compound	symmetry	method	remark	magnetic moment [Bohr magnetons per atom]
HgCdTeSe	I212121	r2SCAN+rVV10	-	0.00
SnV2O7	Pa-3	r²SCAN	-	0.00
V7Os	I4/mmm	r²SCAN	the magnetic order is undecided	0.00
MgBeSn2P4	I-4	HSE06	-	0.00